PET-OMat-S (machine-learned potential) predicts that bismuth oxyselenide (No. 139) (under biaxial strain of +3% in the (100) plane) has a strain-induced change in total energy of 12.59 meV per atom and an average in-plane stress (tensile positive) of 3.421 GPa.
LDA (VWN) gives CaYPd₄Ga₂ (No. 187) a mean density of states in a window of roughly ±0.2 eV centred on E_F of 0.500 states/eV per atom.
r2SCAN+D3(BJ) predicts that ZrSn3Te8 (R-3m) has a V/N of 32.1 Å³/atom.
HSE06 predicts that Ti₃Pt₂Al (No. 123) has a V/N of 15.4 Å³/atom.